DFT results

hybrid DFT (HSE06) run on Fr8HfZrTe8 (space group Amm2) finished: theoretical band gap = 2.9 eV
DFT-PBEsol run on ordered Hf₀.₈Zr₀.₂Fe (space group P4/mmm, no. 123) finished: mean atomic volume = 15 Å^3/atom